{"formula": "amorphous HfO2 surface bearing 6.7 OH groups per nm²", "case": "reaction C6H13S* + H2O → HexSH + OH* at a full inhibitor layer of hexanethiol (bound by HexSH + OH* → C6H13S* + H2O; 4.2 per nm²), A = 1.19 nm² per cell", "xc": "HSE06-D3(BJ)//r2SCAN+rVV10", "remark": "r2SCAN+rVV10 missed its lab check on layers' densities and losses; one patch of a glass that a learned potential made", "surface reaction barrier starting from the adsorbed state [eV]": 1.08, "transition-state energy relative to the separated reactants [eV]": 0.46, "ΔE_rxn (separated reactants → adsorbed products) [eV]": 0.41, "reaction energy including product desorption, relative to the separated reactants [eV]": 0.66, "desorption energy of the gaseous by-product [eV]": 0.25}
{"formula": "otherwise adsorbate-free Si0.5Ge0.5(001) 2×1 surface, epitaxially strained to Si (−2.0%)", "case": "reaction SiHCl2* → SiCl2* + H* (decomposition of an adsorbed fragment; the group's H moves to a surface Si atom that is three or more bonds from its site, and its Si atom bonds to a surface Ge atom that is two bonds from its site) at the two atoms of one dimer (Si-SiHCl2 and Si-H), A = 2.36 nm² per surface cell", "xc": "r2SCAN+rVV10", "remark": "this method missed its lab check on barriers; a lower path may exist; one random arrangement of the alloy; the reference surface relaxed to a lower form", "activation energy [eV]": 1.82, "energy barrier of the reverse step [eV]": 2.34}
{"formula": "bare C54-TiSi2(001)", "case": "reaction [C6H5N]H* + Hf(NMe2)4 → [C6H5N]Hf(NMe2)3* + HNMe2 (Hf(NMe2)4 = tetrakis(dimethylamido)hafnium) at a full inhibitor layer of aniline (bound by aniline → C6H6N* + H*; 4.5 per nm²), less one molecule per cell,, 1.57 nm² cell", "xc": "r2SCAN+rVV10", "remark": "not checked against measurements; the slab has a lower form", "surface reaction barrier starting from the adsorbed state [eV]": 1.55}
{"formula": "amorphous SiO2 with 4.1 OH groups per square nanometer", "case": "reaction O-H* + O-Si(SiCl3)Cl2* → (O)2Si(SiCl3)Cl* + HCl (later ligand exchange; following O-H* + Si2Cl6 → O-Si(SiCl3)Cl2* + HCl; the grafted Si is bonded to one O of the surface; SiCl3 = trichlorosilyl), A = 1.45 nm² per surface cell", "xc": "RPBE//r2SCAN+rVV10", "remark": "r2SCAN+rVV10 missed its lab check on barriers; may be largely strain; one patch of a glass that a learned potential made", "activation energy [eV]": 1.63, "reverse activation barrier measured from the adsorbed final state [eV]": 1.31}
{"formula": "clean GaN(11-20)", "case": "reaction Be (adatom) + Ga (top layer) → Be (top layer) + Ga (adatom) (an adatom's exchange into the top layer), 1.14 nm² cell", "xc": "r2SCAN+rVV10", "remark": "not checked against measurements", "activation energy [eV]": 0.75, "energy barrier of the reverse step [eV]": 2.57}
{"formula": "Si(100)-(2×1) slab fully H-capped at the dimers, one H per dimer atom", "case": "etch step (*Si)2(*SiH)SiH + HF(g) + H2O(g) → (*Si)(*SiH)SiHF + *SiH + H2O(g) (HF breaking the Si-Si back bond, with H2O as the proton's relay), surface area of 1.18 nm² per cell", "xc": "ωB97M-V//r2SCAN+rVV10 with a CCSD(T) cluster correction", "remark": "r2SCAN+rVV10 missed its lab check on barriers", "E(TS) − E(adsorbed state) [eV]": 1.85, "transition-state energy relative to the separated reactants [eV]": 1.17, "reverse reaction barrier with the products still adsorbed [eV]": 1.95}
{"formula": "adsorbate-free Ru(0001)", "case": "reaction F* + BF2* → BF3 (ligand's removal by a reducing agent's fragment; following BF3 → BF2* + F*; the grafted B is bonded to one Ru of the surface), A = 1.01 nm² per surface cell", "xc": "rev-vdW-DF2//r2SCAN+rVV10", "remark": "not checked against measurements", "activation energy [eV]": 0.19, "reverse activation barrier measured from the adsorbed final state [eV]": 0.55, "ΔE‡_overall, largest rise from any state to a subsequent one, desorption step included [eV]": 0.19}
{"formula": "clean TiN(100)", "case": "reaction WF6 → WF5* + F* at a full inhibitor layer of butanethiol (bound by BuSH → C4H9S* + ½ H2; 5.6 per nm²), A = 1.78 nm² per cell", "xc": "rev-vdW-DF2//r2SCAN+rVV10", "remark": "not checked against measurements; an unconfirmed saddle; its electronic state is in doubt; other bonds change too; the inhibitors move aside, over an unknown barrier; the reference layer relaxed to a lower form", "surface reaction barrier starting from the adsorbed state [eV]": 2.18}
{"formula": "Cl-covered Ge(001)-2×1", "case": "reaction SiCl2(g) + Cl* → SiCl3* (insertion in a surface bond) at a surface Ge atom, 2.56 nm² cell", "xc": "HSE06-D3(BJ)//r2SCAN+rVV10", "remark": "not checked against measurements", "barrier height referenced to the adsorbed state [eV]": 0.09, "transition-state energy relative to the separated reactants [eV]": -0.29, "energy barrier of the reverse step [eV]": 2.00, "energetic span of the reaction path (largest rise from any state to a later one) [eV]": 0.09}
{"formula": "Si-substituted GaN(0001) (one Si at the closest equivalent top-layer position with no bond to the reaction site, surface otherwise H-covered)", "case": "reaction CH3* + H* → CH4(g) (recombinative desorption) at two neighbouring top atoms (Ga-CH3 and Ga-H), three out of four top-layer atoms carry H, 1.05 nm² simulation cell", "xc": "RPBE//r2SCAN+rVV10", "remark": "r2SCAN+rVV10 missed its lab check on barriers", "activation energy [eV]": 2.52, "reverse activation barrier measured from the adsorbed final state [eV]": 0.70}
{"formula": "amorphous Al2O3 surface bearing 7.2 OH groups per nm²", "case": "reaction O-H* + Mo(NtBu)2(NMe2)2 → O-Mo(NtBu)2(NMe2)* + HNMe2 (Mo(NtBu)2(NMe2)2 = bis(tert-butylimido)bis(dimethylamido)molybdenum) at a full inhibitor layer of ethanol (bound by EtOH + OH* → C2H5O* + H2O; 5.4 per nm²), A = 1.11 nm² per cell", "xc": "ωB97M-V//r2SCAN+rVV10", "remark": "not checked against measurements; a surface atom is drawn up, over an unknown barrier; an unconfirmed saddle; crowded by its periodic images; one patch of a glass that a learned potential made; the slab has a lower form", "surface reaction barrier starting from the adsorbed state [eV]": 2.69}
{"formula": "Cu2O(100) with 5.6 bridging OH/nm² (model of native copper oxide)", "case": "reaction O-H* + Si(nPr)(OMe)3 → O-Si(nPr)(OMe)2* + MeOH (Si(nPr)(OMe)3 = trimethoxy(propyl)silane), A = 1.43 nm² per cell", "xc": "r2SCAN+rVV10", "remark": "this method missed its lab check on barriers", "surface reaction barrier starting from the adsorbed state [eV]": 0.97, "transition-state energy relative to the separated reactants [eV]": -0.16}
{"formula": "adsorbate-free Ir(111)", "case": "reaction AlCl3 → AlCl2* + Cl* (dissociative adsorption), A = 1.02 nm² per surface cell", "xc": "RPBE//r2SCAN+rVV10", "remark": "r2SCAN+rVV10 missed its lab check on barriers", "barrier height referenced to the adsorbed state [eV]": 0.41, "transition-state energy relative to the separated reactants [eV]": -0.24, "energy barrier of the reverse step [eV]": 0.03}
{"formula": "organosilicate glass (SiCOH) with two methyl groups to three Si (modelled as Si27C18O45H54)", "case": "reaction Si-CH3 + HF → Si-F + CH4 of one molecule with one Si-CH3 bond, at the bond with the lowest transition state found", "xc": "r2SCAN+rVV10", "remark": "barely checked against measurements; the glass is a bond-switching model; probably about 0.2 eV too low, to judge by coupled cluster on molecules", "activation barrier ΔE‡ referenced to the molecule's most stable precursor state at the bond [eV]": 1.71}
{"formula": "bare molybdenum(110)", "case": "reaction SiMe3(NHSiMe3) → SiMe3* + NHSiMe3* (SiMe3(NHSiMe3) = hexamethyldisilazane), A = 1.12 nm² per cell", "xc": "RPBE//r2SCAN+rVV10", "remark": "r2SCAN+rVV10 missed its lab check on barriers; from a constrained structure, not a true saddle", "surface reaction barrier starting from the adsorbed state [eV]": 0.52, "transition-state energy relative to the separated reactants [eV]": 1.45}
{"formula": "otherwise bare Si(001)-(2×1) with one Sn atom immediately beneath the site", "case": "reaction Cl* + H* → HCl(g) (recombinative desorption) at the two atoms of one dimer (Si-Cl and Si-H), A = 2.36 nm² per surface cell", "xc": "HSE06-D3(BJ)//r2SCAN+rVV10", "remark": "r2SCAN+rVV10 missed its lab check on barriers; the saddle may be that of another motion", "activation energy [eV]": 2.49, "reverse activation barrier measured from the adsorbed final state [eV]": 0.01, "ΔE‡_overall, largest rise from any state to a subsequent one, desorption step included [eV]": 2.79}
{"formula": "non-crystalline Al2SiO5", "case": "reaction Al-O + H2O → Al-OH + H-O of one molecule with one Al-O bond, single reaction site chosen for low E_TS and low E_product, 1.7 Å bond, first shell of attacked Al: 4 O, of leaving O: 2 Al, θ(Al–O–Al) = 126°", "xc": "PBE0-D3(BJ) on r2SCAN+rVV10 geometries", "remark": "barely checked against measurements; a learned potential made the glass; other bonds change too; probably about 0.2 eV too low, to judge by coupled cluster on molecules; the search is unsure in glasses with a metal; includes the molecule's move from another atom, where it may react more easily; next to no barrier is left with zero-point energy; the attacked bond doesn't fully break", "activation barrier ΔE‡ referenced to the molecule's most stable precursor state at the bond [eV]": 0.08}
{"formula": "β-Si3N4(0001) with mixed NH2 (6.0 per nm²) and NH (6.0 per nm²) termination", "case": "reaction N-H* + Hf(MeCp)2Me(OMe) → N-Hf(MeCp)2(OMe)* + CH4 (first ligand exchange), A = 1.50 nm² per surface cell", "xc": "RPBE//r2SCAN+rVV10", "remark": "r2SCAN+rVV10 missed its lab check on barriers", "barrier height referenced to the adsorbed state [eV]": 2.35, "transition-state energy relative to the separated reactants [eV]": 2.74, "reverse activation barrier measured from the adsorbed final state [eV]": 2.31, "ΔE‡_overall, largest rise from any state to a subsequent one, desorption step included [eV]": 2.74}
{"formula": "OSG network (SiCOH) of composition Si32C16O48H32 whose bridging units are 25% CH2", "case": "reaction Si-C + HCl → Si-Cl + H-C of one molecule with one Si-C bond, reaction at the bond whose TS lies lowest of those examined", "xc": "PBE0-D3(BJ) on r2SCAN+rVV10 geometries", "remark": "barely checked against measurements; the glass is a bond-switching model; probably about 0.2 eV too low, to judge by coupled cluster on molecules", "activation barrier ΔE‡ referenced to the molecule's most stable precursor state at the bond [eV]": 1.46}
{"formula": "bare copper(111)", "case": "reaction EtI → C2H4I* + H* (by C-H scission; EtI = iodoethane), A = 0.88 nm² per cell", "xc": "r2SCAN+rVV10", "remark": "this method missed its lab check on barriers; a lower path may exist", "surface reaction barrier starting from the adsorbed state [eV]": 1.51, "transition-state energy relative to the separated reactants [eV]": 0.65}
{"formula": "amorphous HfSiO4", "case": "reaction Hf-O + H2 → Hf-H + H-O of one molecule with one Hf-O bond, at the bond with the lowest transition state found", "xc": "r2SCAN+rVV10", "remark": "barely checked against measurements; a learned potential made the glass; probably about 0.2 eV too low, to judge by coupled cluster on molecules; the search is unsure in glasses with a metal; the attacked bond doesn't fully break", "activation barrier ΔE‡ referenced to the molecule's most stable precursor state at the bond [eV]": 1.01}
{"formula": "OSG (SiCOH) with one methyl group per Si atom (modeled as Si22C22O33H66)", "case": "reaction Si-O + HF → Si-F + H-O of one molecule with one Si-O bond, reaction at the bond whose TS lies lowest of those examined", "xc": "PBE0-D3(BJ) on r2SCAN+rVV10 geometries", "remark": "barely checked against measurements; the glass is a bond-switching model; probably about 0.2 eV too low, to judge by coupled cluster on molecules; a higher saddle may lie on the way", "activation barrier ΔE‡ referenced to the molecule's most stable precursor state at the bond [eV]": 1.18}
{"formula": "H-covered AlN(0001)", "case": "reaction Mg(C5H5)2(g) + H* → MgC5H5* + C5H6(g) (exchange with a surface group; the molecule's C atom bonds to the surface group's H atom, and the rest of the molecule stays on the surface) at a surface Al atom, H on three top atoms in four, 1.00 nm² cell", "xc": "r2SCAN+rVV10", "remark": "not checked against measurements", "activation energy from an intermediate [eV]": 2.24, "transition-state energy relative to the separated reactants [eV]": -0.11}
{"formula": "hydroxylated wurtzite ZnO(0001), with 5.6 bridging OH per nm²", "case": "reaction O-H* + ZnEt2 → O-ZnEt* + C2H6 (first ligand exchange), 1.08 nm² cell", "xc": "HSE06-D3(BJ)//r2SCAN+rVV10", "remark": "r2SCAN+rVV10 missed its lab check on barriers; a barrierless path may exist; a higher saddle may lie on the way; the polar slab has an unscreened field", "activation energy from an intermediate [eV]": 1.21, "transition-state energy relative to the separated reactants [eV]": -0.92, "reverse activation barrier measured from the adsorbed final state [eV]": 0.98}